Relaxed structures from a DFT study of interstitial Si near the interface of SiO2 on Si3N4

They can include metastable forms and reference structures, such as a clean host or a free molecule. Learned potentials proposed many of the starting structures, and made any amorphous part.

A periodic cell (H22N162O150Si195, charge +2), relaxed in HSE06:
529
Lattice="11.3 11.3 0 -11.3 11.3 0 0.0291 0.0511 25.4063" pbc="T T T"
O -4.976 10.121 0.126
O 6.303 10.226 0.13
Si -4.402 8.602 0.214
Si 7.024 8.804 0.234
N 1.853 6.452 0.26
O 8.551 9.066 0.273
Si -8.062 9.719 0.3
O -0.78 10.574 0.341
N 1.817 17.743 0.35
O -2.245 5.856 0.352
Si 5.263 7.251 0.384
N -0.559 7.857 0.438
Si 3.233 9.725 0.355
O -2.259 17.188 0.37
O -0.634 21.95 0.364
N -0.537 19.17 0.454
Si -1.651 2.2 0.697
O 5.053 5.737 0.704
Si -1.677 13.532 0.688
N -7.071 8.356 0.774
O 5.019 17.221 0.772
O -0.191 2.871 0.93
N 1.7 9.253 0.892
O -0.229 14.233 0.935
N 1.716 20.538 0.895
N 4.194 8.395 0.97
Si -5.07 15.91 1.013
Si 1.16 1.926 1.07
N -7.498 11.123 1.098
N 3.796 11.148 1.124
Si 1.156 13.328 1.053
Si 6.142 16.1 1.085
Si 3.512 3.816 1.213
N -2.95 3.078 1.308
Si -5.771 10.861 1.287
Si 5.52 10.988 1.295
N -3.027 14.37 1.299
Si 3.49 15.134 1.337
Si -1.26 6.594 1.4
Si -1.262 17.919 1.41
O -8.726 13.834 1.533
N 6.286 12.397 1.619
N -6.188 14.712 1.633
N 6.497 7.855 1.713
N -5.001 12.273 1.652
O 2.557 13.848 1.677
N 5.099 14.836 1.749
N -4.644 7.948 1.804
N -2.015 12.165 1.832
Si 1.592 6.111 1.911
Si -0.653 11.121 1.893
N 9.269 12.128 1.855
N -0.035 5.503 1.978
Si 10.662 11.138 1.951
N -0.085 16.811 2.015
Si 1.544 17.427 1.977
Si -3.512 12.856 2.103
Si 7.805 12.905 2.107
N 0.7 12.181 2.211
N 0.712 0.874 2.303
N 2.782 4.936 2.274
Si -6.248 8.38 2.349
N -4.159 5.279 2.418
N 2.731 16.262 2.353
N -4.188 16.527 2.388
Si 5.028 8.549 2.528
Si 1.335 9.187 2.582
Si 1.331 20.481 2.588
Si -5.779 13.403 2.714
Si 5.548 13.501 2.746
Si -3.223 3.904 2.796
N -6.084 10.012 2.802
N 5.299 10.163 2.848
Si -3.256 15.155 2.824
Si -3.88 6.918 2.938
N -2.121 7.086 2.885
N -0.281 9.763 2.864
Si -7.525 10.986 2.893
Si 3.779 11.077 2.917
Si -3.916 18.137 2.937
N -2.182 18.425 2.858
H -1.012 20.342 2.948
N -0.295 21.052 2.879
N 1.54 7.525 3.044
H -0.992 9.044 2.951
N 1.487 18.834 3.08
Si -0.274 4.618 3.438
N -4.23 13.823 3.422
N 7.108 13.868 3.428
H 3.661 18.123 3.44
H 3.473 7.188 3.526
N -8.902 10.172 3.535
N 2.429 10.18 3.515
Si -0.315 15.923 3.469
N -6.99 12.54 3.636
N 4.327 12.609 3.647
N 0.929 3.428 3.714
N -1.769 3.858 3.728
N -6.88 7.448 3.659
N 0.877 14.728 3.745
Si 2.442 4.232 3.796
N 4.379 7.57 3.751
Si 0.72 12.996 3.82
N -1.805 15.145 3.751
Si 0.733 1.71 3.873
Si 2.382 15.541 3.862
H -1.553 1.895 4.121
H -1.54 13.231 4.115
N -0.829 12.585 4.422
N -0.817 1.314 4.485
Si -1.627 6.706 4.527
N 6.793 7.386 4.514
Si -1.651 18.049 4.501
N -0.115 5.995 4.622
N -4.463 7.366 4.562
N -0.154 17.319 4.635
N 2.449 5.654 4.688
Si 1.365 6.895 4.693
N 2.4 16.966 4.742
Si 1.345 18.226 4.728
N -9.322 12.446 4.937
N 1.978 12.444 4.886
N 3.476 3.517 4.961
N 3.425 14.836 5.015
N -2.887 16.887 5.044
N -2.839 5.548 5.114
Si -6.049 7.197 5.14
Si -9.4 10.721 5.116
Si 1.902 10.725 5.097
Si -7.756 13.155 5.116
Si 3.53 13.179 5.122
Si 5.234 7.198 5.18
H -3.873 13.77 5.195
H 7.42 13.778 5.211
Si -2.245 4.013 5.445
Si -2.287 15.363 5.462
N 0.331 10.429 5.651
N 0.331 21.727 5.691
N -2.03 7.781 5.82
Si -1.023 11.615 5.754
Si 10.293 11.627 5.806
N -2.055 19.113 5.804
Si 3.321 4.972 5.933
Si -3.506 6.844 5.906
Si -3.524 18.18 5.876
N 4.88 5.657 6
N -3.239 14.043 5.955
N 8.074 14.018 5.963
Si 3.306 16.304 5.971
N 4.871 16.965 6.012
N 1.88 7.686 6.168
N 3.074 10.151 6.239
N -2.389 10.693 6.246
N 1.856 19.008 6.21
H -0.384 4.94 6.336
N -8.229 10.153 6.263
N 8.926 10.7 6.28
H 5.549 10.67 6.443
H -0.536 16.425 6.407
N -6.235 8.272 6.53
N 5.075 8.279 6.547
H -5.762 10.675 6.47
N -1.076 4.259 6.619
N 4.182 12.84 6.691
N -7.126 12.85 6.71
N -1.196 15.71 6.687
Si -7.939 8.527 6.791
Si 3.358 8.531 6.77
Si -2.016 9.094 6.856
Si -1.998 20.4 6.887
Si -7.035 11.146 7.007
Si 4.277 11.141 6.982
N -0.561 0.852 7.348
N -0.583 12.166 7.288
N 2.299 5.157 7.351
N -4.292 6.56 7.38
Si 0.347 10.661 7.359
N 2.286 16.494 7.381
Si -5.489 16.571 7.408
Si 5.798 16.579 7.424
N -4.292 17.869 7.35
Si 0.365 21.944 7.399
Si -3.831 13.8 7.545
Si 7.475 13.797 7.552
N 6.069 14.85 7.65
N -5.231 14.852 7.65
Si 1.839 6.787 7.702
N -3.608 9.169 7.711
N 7.703 9.169 7.731
Si -3.323 10.903 7.731
Si 1.83 18.113 7.748
Si -4.972 8.14 7.83
Si 6.34 8.146 7.833
Si 7.985 10.907 7.754
N -0.548 9.293 7.898
N -4.502 12.184 7.917
N 6.798 12.178 7.922
N -0.54 20.585 7.956
N 1.622 11.544 8.114
Si -6.611 13.86 8.113
Si 4.677 13.865 8.09
Si -1.028 3.779 8.219
N -9.661 11.514 8.171
N 0.57 14.492 8.229
N 0.612 3.153 8.275
N 3.161 7.703 8.289
Si -1.064 15.132 8.252
N 3.168 19.012 8.324
Si 0.543 1.495 8.438
Si 0.515 12.827 8.373
N -2.362 2.713 8.505
N -2.376 14.036 8.494
Si 1.976 4.066 8.632
Si 1.948 15.38 8.623
N -7.09 10.873 8.734
N 4.202 10.859 8.706
N 4.927 5.559 8.816
N 4.91 16.854 8.841
N 0.59 6.95 8.894
N -7.998 14.426 8.934
N 3.258 14.402 8.872
N 0.586 18.265 8.953
Si 0.222 8.603 9.238
N -2.418 11.168 9.167
N 8.885 11.164 9.193
Si -5.629 11.688 9.248
Si 5.657 11.689 9.233
Si 0.233 19.917 9.319
Si -6.997 7.027 9.431
Si 4.301 7.026 9.377
N -5.677 8.156 9.446
N 5.619 8.156 9.432
Si 2.569 10.998 9.414
N -1.083 4.869 9.535
Si -8.704 10.992 9.471
Si -1.907 12.773 9.559
Si 9.415 12.763 9.59
N -1.092 16.182 9.605
H -6.025 16.295 9.579
H 5.286 16.302 9.602
N -6.179 13.18 9.738
N 5.086 13.173 9.709
N 1.651 9.574 9.817
N -0.227 12.61 9.932
N 1.684 20.867 9.888
N -0.208 1.282 9.995
H -1.921 4.819 10.095
N 1.705 4.834 10.16
Si 0.237 5.743 10.152
H -1.902 16.083 10.197
N 1.697 16.134 10.161
Si 0.242 17.053 10.209
N -4.825 10.651 10.289
N 6.47 10.659 10.286
Si 3.552 13.616 10.409
Si -7.696 13.631 10.469
Si -3.242 11.18 10.659
Si 8.052 11.183 10.674
N -8.881 12.337 10.708
N 2.384 12.322 10.651
N -0.457 8.699 10.812
Si -5.429 9.143 10.83
Si 5.844 9.162 10.801
N -0.406 19.99 10.915
N 3.828 6.524 10.954
H -2.549 7.037 10.969
N -2.88 12.884 10.951
N 8.438 12.872 10.984
N 3.859 17.803 11.02
H -2.518 18.352 11.055
Si 2.924 5.05 11.343
Si 0.623 12.214 11.333
Si 2.922 16.335 11.336
Si 0.644 0.875 11.402
Si 1.081 9.263 11.397
Si 1.169 20.522 11.483
Si -1.377 7.545 11.69
N 3.657 14.79 11.707
N -0.18 6.26 11.767
N 4.4 9.259 11.801
N -7.544 14.86 11.78
N -0.139 17.561 11.848
Si -1.339 18.837 11.784
O 6.963 8.732 11.942
O -4.242 8.753 11.901
N -6.82 9.167 11.909
Si 3.643 7.741 12.131
N 0.896 10.721 12.222
N 8.672 10.748 12.242
N -2.596 10.779 12.223
Si -7.531 7.634 12.315
N 1.947 8.048 12.296
N -10.355 10.688 12.289
N 2.04 19.327 12.413
Si -2.245 12.498 12.468
Si 9.054 12.468 12.505
N -0.543 1.586 12.623
N -0.545 12.939 12.557
O 2.203 5.461 12.751
Si 1.092 6.636 12.848
O 2.234 16.738 12.764
O 5.607 16.032 12.94
Si 1.152 17.926 12.934
Si -3.856 9.94 12.984
Si 7.395 9.936 12.992
N -5.214 11.057 13.03
N 6.056 11.074 13.028
N -1.697 8.183 13.246
Si 4.569 10.277 13.238
Si -6.682 10.223 13.32
Si 4.493 14.866 13.261
H -1.195 9.052 13.383
Si -6.821 14.84 13.417
N -1.743 19.432 13.351
N 4.498 7.169 13.541
O -8.04 11.084 13.543
O 3.246 11.172 13.468
O -3.295 12.97 13.642
O -5.944 13.521 13.64
O 5.34 13.552 13.64
O -5.691 16.045 13.584
H -1.165 20.239 13.569
Si 1.677 10.813 13.723
O 7.99 12.939 13.669
O -3.827 6.754 13.833
N -6.636 7.044 13.75
Si -9.607 10.733 13.816
Si -5.269 5.963 13.903
Si 5.851 6.25 14.022
Si -4.807 12.436 13.958
Si 6.459 12.461 13.96
Si 0.087 13.249 14.088
O 1.117 14.481 14.125
O -3.895 17.985 14.055
Si 0.07 1.857 14.172
O 1.101 3.089 14.286
O 0.749 6.911 14.42
Si -2.863 7.926 14.473
O 1.533 9.452 14.543
O 0.817 18.179 14.511
N -3.699 9.428 14.626
N 7.498 9.421 14.642
O -10.375 11.865 14.635
O 0.935 11.944 14.563
O 3.536 15.14 14.591
Si -2.921 19.245 14.573
O 3.51 3.706 14.727
O 1.459 20.721 14.697
N 4.791 9.532 14.845
N -6.424 9.528 14.897
Si 4.322 7.941 15.041
O -1.107 2.069 15.233
Si -6.779 7.904 15.244
O -1.073 13.497 15.165
O -5.026 5.18 15.312
Si 1.405 8.071 15.332
Si 2.144 14.746 15.363
Si 2.159 3.242 15.515
O -4.886 11.808 15.466
O 6.334 11.819 15.468
Si 1.513 19.31 15.464
Si -4.977 10.164 15.612
Si 6.223 10.19 15.603
O 5.491 6.805 15.69
O 2.934 7.621 15.759
O 3.041 18.94 15.814
O -2.128 7.689 15.89
O -2.263 19.095 16.032
O 2.339 13.355 16.203
O -5.678 7.378 16.336
O -8.909 13.119 16.291
O 1.352 15.8 16.373
O 1.485 4.293 16.581
Si -4.929 5.973 16.714
O 0.695 8.388 16.722
Si -1.102 1.936 16.835
Si -1.093 13.287 16.759
O -1.113 17.035 16.924
O 0.792 19.481 16.894
O -0.742 5.8 16.958
O -2.559 12.78 17.13
Si -1.96 6.821 17.243
O -5.053 9.904 17.218
O 6.063 9.871 17.194
O 1.992 10.707 17.196
O 0.06 12.28 17.224
O 8.733 12.737 17.21
O 0.068 0.953 17.33
Si 5.937 6.354 17.31
Si 1.668 12.305 17.271
O -5.674 16.078 17.347
O -3.452 6.16 17.371
Si -9.632 12.132 17.403
Si 0.06 16.005 17.387
Si -2.178 18.166 17.35
O -0.827 3.343 17.538
Si 0.172 4.598 17.522
O -9.377 10.512 17.476
O -0.774 14.645 17.532
O -3.784 17.814 17.559
O 5.517 16.384 17.713
Si 1.339 9.375 17.868
O 4.878 7.268 18.1
Si 1.191 20.495 18.113
Si 3.186 7.01 18.324
O 4.678 14.055 18.343
Si -3.288 12.996 18.543
O -1.552 7.611 18.612
O 2.567 8.545 18.557
Si -5.396 10.671 18.605
Si 5.766 10.684 18.593
Si 7.924 12.994 18.57
O -6.614 13.998 18.566
O -3.974 14.461 18.61
O 7.255 14.464 18.594
Si -5.448 15.104 18.636
O -6.876 11.318 18.723
O 4.337 11.417 18.745
O -4.447 11.941 18.721
O 6.798 11.887 18.672
O 2.253 12.871 18.67
Si 5.8 15.165 18.713
O -1.666 18.796 18.749
O 0.052 9.697 18.795
O -9.014 12.755 18.762
O -0.216 20.947 18.79
O 0.533 16.42 18.86
O 0.558 4.891 19.054
Si 3.809 12.914 19.096
Si -7.461 12.754 19.191
O 2.1 19.666 19.186
Si -1.156 8.89 19.54
Si -1.339 20.128 19.622
O -2.2 12.723 19.689
O 8.528 9.536 19.829
O -2.577 9.628 19.784
O 8.948 12.712 19.777
O -5.139 9.739 19.907
O 5.98 9.735 19.893
O -5.482 16.103 19.921
O 5.73 15.891 20.146
O 3.859 17.871 20.227
Si 0.74 16.262 20.453
Si 2.514 18.756 20.479
Si 0.737 4.726 20.639
O 3.902 13.38 20.637
O 1.849 15.104 20.665
O 3.777 6.24 20.758
Si -3.812 9.787 20.844
O -7.46 13.014 20.779
O 1.983 3.71 20.881
Si 7.284 9.749 20.854
O 1.324 17.718 20.903
O -0.573 8.767 21.063
Si 4.858 16.889 21.067
O -0.731 20.003 21.129
Si 5.022 5.3 21.23
O 1.186 6.189 21.226
Si -2.289 12.256 21.235
Si 8.842 12.183 21.296
O -0.632 15.822 21.252
O -0.652 4.246 21.353
O 7.544 11.211 21.541
O -3.575 11.273 21.506
Si 3.131 14.528 21.469
O 10.132 11.281 21.645
O -0.994 11.38 21.617
Si -8.083 14.244 21.612
O 2.846 19.766 21.713
Si 2.603 6.732 21.773
O 2.825 8.333 21.874
O -6.884 15.288 21.944
O 3.995 15.82 21.934
O -5.46 6.485 21.961
O -3.913 8.625 21.974
O 7.14 8.584 21.983
O -2.318 13.693 21.996
Si -0.387 9.984 22.145
O 8.813 13.57 22.13
O 5.902 6.22 22.218
Si -0.505 21.226 22.196
O 1.191 10.337 22.386
Si -1.22 14.82 22.416
O 1.068 21.557 22.408
Si -1.317 3.324 22.535
O 2.669 13.75 22.783
Si -4.422 7.338 22.851
Si 6.855 7.306 22.941
O -0.109 2.345 22.986
Si -9.129 9.208 22.967
Si 2.2 9.27 23.032
O -8.675 13.618 22.952
O 0.014 13.954 22.964
O 2.896 6.078 23.226
O -3.171 6.385 23.272
O -3.088 17.821 23.327
O -1.124 9.492 23.494
O -1.212 20.757 23.578
Si 1.269 2.613 23.749
O -1.959 4.191 23.747
Si 1.425 14.225 23.661
O -1.899 15.609 23.664
O 1.472 15.899 23.747
O 1.227 8.249 23.827
O 1.277 19.438 23.804
O 3.69 17.827 23.993
O 1.139 4.232 24.072
O -8.09 9.83 24.056
O 3.276 9.826 24.119
Si -2.935 5.281 24.448
N -5.143 7.755 24.357
Si -2.873 16.635 24.422
Si 2.283 5.303 24.497
N 6.276 7.815 24.504
Si 2.563 16.782 24.577
H -1.787 13.115 24.719
H 9.51 13.034 24.752
O 1.388 1.534 24.948
O 1.513 13.187 24.903
O -4.356 4.721 25.038
O -4.288 16.004 24.951
O 3.398 4.287 25.078
Si -6.561 7.152 25.098
Si -1.313 9.262 25.078
O 3.376 15.523 25.192
Si -1.214 20.637 25.178
O -2.83 8.867 25.321
Si 1.092 7.982 25.397
Si 1.12 19.266 25.395
